Calculated properties

SCAN+rVV10 run on Ag3Al2Sr in Cmcm, orthorhombic finished: D(E) averaged from about 0.4 eV below to about 0.4 eV above EF = 0.367 states/eV per atom
r2SCAN+SOC run on Pt2PdAl in P4/mbm, Zn substituting for Al, 1 in 8 finished: D(E) averaged from about 0.4 eV below to about 0.4 eV above EF = 0.519 states/eV per atom
DFT (PBEsol) run on BiInSn in F-43m, cubic, Mg_In, 1 out of 8 finished: D(E) averaged from about 0.4 eV below to about 0.4 eV above EF = 0.456 states/eV per atom
DFT-LDA run on BiMgO6Rh2 in R3, rhombohedral (remark: doubtful: the average over energy may be far from the value at the Fermi level itself, and can even change the other way) finished: D(E) averaged from about 0.4 eV below to about 0.4 eV above EF = 0.309 states/eV per atom
N12 run on C14 Laves phase Cd2Yb finished: D(E) averaged from about 0.4 eV below to about 0.4 eV above EF = 0.460 states/eV per atom
DFT (PBEsol) run on Al6Ga2Ru in P31m, trigonal, Ga_Al[0] (13-fold site), periodic cell with 27 atoms finished: D(E) averaged from about 0.4 eV below to about 0.4 eV above EF = 0.287 states/eV per atom
r2SCAN+SOC run on Ga3PdSr3 in P-1, triclinic finished: D(E) averaged from about 0.4 eV below to about 0.4 eV above EF = 0.670 states/eV per atom
r2SCAN meta-GGA run on Ti2Sn in P63/mmc, Fe substituting for Sn, 1 in 12 finished: D(E) averaged from about 0.4 eV below to about 0.4 eV above EF = 0.923 states/eV per atom
rev-vdW-DF2 run on CoNi2Sn4 in R-3m, rhombohedral, Al_Ni, dopant: Al, 12.5% finished: D(E) averaged from about 0.4 eV below to about 0.4 eV above EF = 0.541 states/eV per atom
r2SCAN+SOC run on Mg4PdBi in C2/c, neutral Bi vacancy, 24-atom cell finished: D(E) averaged from about 0.4 eV below to about 0.4 eV above EF = 0.341 states/eV per atom
HSE06 hybrid DFT run on TiS in P-6m2, Te substituting for S, 1 in 27 finished: D(E) averaged from about 0.4 eV below to about 0.4 eV above EF = 0.137 states/eV per atom
r2SCAN+SOC run on IrO2 in Pa-3 finished: D(E) averaged from about 0.4 eV below to about 0.4 eV above EF = 0.588 states/eV per atom
optB88-vdW run on AlNb5 in C2/m, monoclinic, Cd_Al, 1 out of 4 finished: D(E) averaged from about 0.4 eV below to about 0.4 eV above EF = 0.943 states/eV per atom
HSE06 hybrid DFT run on γ-N3Nb4 in I4/mmm, tetragonal, Cl_N (site 1 of 2), 1 out of 15 finished: D(E) averaged from about 0.4 eV below to about 0.4 eV above EF = 0.304 states/eV per atom
HSE06 hybrid DFT run on CrFe3Ta2 in R-3m, rhombohedral, Fe_Cr[0], periodic cell with 24 atoms finished: D(E) averaged from about 0.4 eV below to about 0.4 eV above EF = 0.439 states/eV per atom, spin polarisation of the electronic states near the Fermi level = 43.02 %, M_tot per cell = 34.1 μB, largest atomic spin magnetic moment = 2.923 μB
r2SCAN+SOC run on TaRh5Ga4 in P4/mmm finished: D(E) averaged from about 0.4 eV below to about 0.4 eV above EF = 0.350 states/eV per atom
r2SCAN meta-GGA run on CaHf4S8 in R-3m, rhombohedral, V_Hf[0] (site 2 of 2), periodic cell with 26 atoms finished: D(E) averaged from about 0.4 eV below to about 0.4 eV above EF = 0.349 states/eV per atom
DFT (PBEsol) run on Sc2V2GeSi in P4mm, neutral Sc-on-V antisite, 24-atom cell finished: D(E) averaged from about 0.4 eV below to about 0.4 eV above EF = 0.839 states/eV per atom, M_tot per cell = 0.003 μB, largest atomic spin magnetic moment = 0.000 μB
DFT-LDA run on SrMgPdZn in R3m, Ca substituting for Sr, 1 in 13 finished: D(E) averaged from about 0.4 eV below to about 0.4 eV above EF = 0.491 states/eV per atom
r2SCAN+rVV10 run on CrNi7 in Fm-3m, cubic, Pd_Ni (next to 12 Ni), 1 out of 28 finished: D(E) averaged from about 0.4 eV below to about 0.4 eV above EF = 1.204 states/eV per atom, spin polarisation of the electronic states near the Fermi level = -24.90 %, M_tot per cell = 28.13 μB, largest atomic spin magnetic moment = 2.769 μB
optPBE-vdW run on UPdIn in P-62m, Ni substituting for Pd (next to 6 In and 3 U), 11.1% Ni finished: D(E) averaged from about 0.4 eV below to about 0.4 eV above EF = 2.012 states/eV per atom, spin polarisation of the electronic states near the Fermi level = 69.97 %, M_tot per cell = 20.92 μB, largest atomic spin magnetic moment = 2.201 μB
rev-vdW-DF2 run on NbSeTe2 in Pm, monoclinic finished: D(E) averaged from about 0.4 eV below to about 0.4 eV above EF = 0.487 states/eV per atom
DFT (PBEsol) run on GePt2 in P31m, trigonal finished: D(E) averaged from about 0.4 eV below to about 0.4 eV above EF = 0.225 states/eV per atom
r2SCAN meta-GGA run on MgSc2Zn in P4mm, tetragonal finished: D(E) averaged from about 0.4 eV below to about 0.4 eV above EF = 0.893 states/eV per atom